According to WC, MnPt7 (space group Fm-3m) (remark: not the ground state) has a magnetic moment of 0.63 Bohr magnetons per atom.

At the r²SCAN level, Sc5AlN6 (space group P2/m) shows a cell volume per atom of 11.0 Å³ per atom.

According to r²SCAN+D3(BJ), H5NI2 (space group Imm2) has a cell volume per atom of 19.4 Å³ per atom.

At the r²SCAN level, CaBiS3 (space group C2/m) (lattice parameters set to CaBiSe3 values) shows a lowest zone-center optical phonon frequency (negative if imaginary) of -68.75 cm⁻¹.

At the r²SCAN level, Cs2ThBr2Cl3I (space group Fmm2) shows a harmonic average of the effective mass of holes over crystal directions of 1.076 m_e and a frequency of the highest optical mode at Γ in the computed cell of 279.9 cm⁻¹.

At the LDA (VWN) level, Cs4TeSe (space group P4/mmm) (remark: doubtful) shows a harmonic average of the effective mass of holes over crystal directions of 2.016 m_e.

According to HSE, Fr3CsPt2H4 (space group Amm2) has a longest center-to-vertex distance in the Fr coordination polyhedron of 3.711 Å.

At the sX-LDA level, PbP2Te4 (space group R-3m) (lattice parameters set to PbAs2Te4 values) shows a computed smallest valence-to-conduction band gap at the same k-point of 0.676 eV.